First-principles data

| formula | symmetry | case | theory | aluminum-27 nuclear quadrupole coupling eQV_zz/h [MHz] | spin-up minus spin-down electron count in the atom's Voronoi cell [electrons] |
|---|---|---|---|---|---|
| AlN | - | Na at the Al position, charge -1, spin 1/2, about Cs symmetry, nucleus: Al with 4 N at 1.87 to 1.91 Å, 1.91 Å from the atom with the most spin | PBEsol on HSE06 geometries | 4.99 | 0.002 |
| α-Al2O3 | R-3c, No. 167 | N-F pair (N(O)–F(O)), charge +1, spin 1/2, about C1 symmetry, nucleus: Al with 4 O at 1.78 to 1.94 Å and 1 N at 1.88 Å, 1.88 Å from the atom with the most spin | r2SCAN on HSE06 geometries | 7.62 | -0.002 |